Computed values

We ran PBEsol on HSE06 geometries on interstitial H (charge +1; 4.1 Å into the amorphous SiO2 from the interface; nearest its centre are H at 0.0 Å, O at 1.0 Å and O at 1.5 Å) in a stack of amorphous SiO2 on amorphous InGaZnO4 (remark: atoms' shifts narrowly missed their lab check; one small model of the interface) and found that its defect-induced chemical shift of the silicon 2p binding energy (initial state, one atom, lower-valued of 2 environments at 2.5 Å from the defect centre) is 0.94 eV, its defect-induced initial-state Si 2p binding-energy shift for one atom 2.5 Å from the defect center (higher-valued of 2 site types at that distance) is 1.15 eV, its O 1s ΔBE due to the defect (initial state, single atom, r = 2.8 Å from the defect centre) is 0.82 eV, its O 1s ΔBE due to the defect (initial state, single atom, r = 3.2 Å from the defect centre) is 0.78 eV, its defect-induced chemical shift of the oxygen 1s binding energy (initial state, one atom, lower-valued of 2 environments at 3.3 Å from the defect centre) is 0.67 eV and its defect-induced initial-state O 1s binding-energy shift for one atom 3.3 Å from the defect center (higher-valued of 2 site types at that distance) is 0.80 eV.

When a regular Si-Si bond with added F (charge 0; spin moment 1 μB; 0.9 Å into the Si from the interface; nearest its centre are F at 0.5 Å, Si at 1.9 Å and Si at 2.2 Å) in a stack of Si4O5N2/Si(001) interface is calculated with PBEsol on HSE06 geometries (remark: atoms' shifts narrowly missed their lab check; one small model of the interface; a bond of the stack has broken), the Si 2p ΔBE due to the defect (initial state, single atom, r = 4.0 Å from the defect centre) is -0.05 eV, the O 1s ΔBE due to the defect (initial state, single atom, r = 4.4 Å from the defect centre) is 0.01 eV, the average initial-state Si 2p BE shift due to the defect for 2 atoms 5.0 Å from its center is -0.05 eV, the N 1s ΔBE due to the defect (initial state, single atom, r = 5.0 Å from the defect centre) is 0.01 eV and the Si 2p ΔBE due to the defect (initial state, single atom, r = 5.7 Å from the defect centre) is 0.27 eV.

We ran PBEsol on HSE06 geometries on a Si dangling bond (backed by two Si and one O) (charge +1; 1.7 Å into the Si from the interface; nearest its centre are Si at 0.0 Å, O at 1.6 Å and Si at 2.3 Å) in a stack of SiO2/Si(001) interface (remark: atoms' shifts narrowly missed their lab check; one small model of the interface) and found that its Si 2p ΔBE due to the defect (initial state, single atom, r = 0.0 Å from the defect centre) is 1.43 eV, its O 1s ΔBE due to the defect (initial state, single atom, r = 1.6 Å from the defect centre) is 1.02 eV, its average initial-state Si 2p BE shift due to the defect for 2 atoms 2.3 Å from its center is 0.75 eV, its Si 2p ΔBE due to the defect (initial state, single atom, r = 3.0 Å from the defect centre) is 0.53 eV, its average initial-state Si 2p BE shift due to the defect for 2 atoms 3.3 Å from its center is 0.54 eV and its Si 2p ΔBE due to the defect (initial state, single atom, r = 3.7 Å from the defect centre) is 0.39 eV.

When an O vacancy (charge 0; 0.1 Å into the amorphous SiO2 from the Si/SiO2 interface at the channel's upper face; nearest its centre are Si at 1.3 Å, Si at 1.3 Å and O at 2.2 Å) in a stack of ZrO2/SiO2 gate stack on Si(001) is calculated with PBEsol on HSE06 geometries (remark: atoms' shifts narrowly missed their lab check; one small model of the interface), the Si 2p ΔBE due to the defect (initial state, single atom, r = 3.6 Å from the defect centre) is 0.08 eV, the average initial-state Si 2p BE shift due to the defect for 2 atoms 3.7 Å from its center is -0.05 eV, the O 1s ΔBE due to the defect (initial state, single atom, r = 3.8 Å from the defect centre) is 0.01 eV, the average initial-state O 1s BE shift due to the defect for 3 atoms 3.9 Å from its center is -0.02 eV and the Si 2p ΔBE due to the defect (initial state, single atom, r = 4.2 Å from the defect centre) is -0.01 eV.

When an O vacancy (charge 0; 4.3 Å into the amorphous SiO2 from the interface at the C face (000-1) of 4H-SiC; nearest its centre are Si at 1.3 Å, Si at 1.3 Å and O at 2.3 Å) in a stack of SiO2 on the polar faces of 4H-SiC is calculated with PBEsol on HSE06 geometries (remark: atoms' shifts narrowly missed their lab check; one small model of the interface), the Si 2p ΔBE due to the defect (initial state, single atom, r = 3.7 Å from the defect centre) is 0.08 eV, the O 1s ΔBE due to the defect (initial state, single atom, r = 3.9 Å from the defect centre) is -0.08 eV and the O 1s ΔBE due to the defect (initial state, single atom, r = 4.0 Å from the defect centre) is 0.01 eV.